According to SCAN, the (0001) surface of hexagonal Na3Sb [P63/mmc] (14.3 Å film) (remark: doubtful: it includes the strain energy of another functional's geometry) has a surface energy per unit area of 0.31 J m⁻².
At the PBE+D3(BJ) level, the (110) facet of carobbiite (KF) (9.4 Å film) (remark: doubtful: it includes the strain energy of another functional's geometry) shows a surface energy per unit area of 0.57 J m⁻².
According to revPBE, a (100)-oriented HfSiO4 surface [No. 31] (6.0 Å film) (remark: doubtful: it includes the strain energy of another functional's geometry) has a surface energy per unit area of 0.30 J m⁻².
At the DFT (PBE) level, a (11-20)-oriented YAuZn4 surface [No. 191] (6.6 Å film) shows a surface energy per unit area of 0.99 J m⁻².
According to DFT (r2SCAN), a (100)-oriented BaIn4 surface [No. 139] (4.9 Å film) (remark: doubtful: it includes the strain energy of another functional's geometry) has a surface energy per unit area of 0.58 J m⁻².
According to PET-MAD-S 1.6 (machine-learned potential), a (100)-oriented α-KHF2 surface (14.0 Å film) has a surface energy per unit area of 0.29 J m⁻².
According to DFT-LDA, the (10-10) surface of delta′-NbN [P63/mmc] (5.2 Å film) (remark: doubtful: it includes the strain energy of another functional's geometry) has a surface energy per unit area of 2.78 J m⁻².
At the DFT (PBEsol) level, a (110)-oriented TiVCN surface [No. 123] (6.2 Å film) shows a surface energy per unit area of 1.59 J m⁻².
At the DFT (r2SCAN) level, the (0001) facet of low quartz (SiO2) (9.1 Å film) (remark: doubtful: it includes the strain energy of another functional's geometry) shows a surface energy per unit area of 2.57 J m⁻². In the lab, SiO2 (quartz, P3121) shows a mean surface energy of 0.78 J/m² (powder).
At the DFT (PBE) level, a (100)-oriented Ga5AsSb4 surface [No. 44] (8.7 Å film) shows a surface energy per unit area of 0.45 J m⁻².
According to DFT (PBEsol), the (100) surface of D022 TiAl3 [I4/mmm] (5.7 Å film) has a surface energy per unit area of 1.98 J m⁻².
At the DFT (PBEsol) level, a (010)-oriented BaSrCuO3 surface [No. 44] (8.1 Å film) shows a surface energy per unit area of 0.79 J m⁻².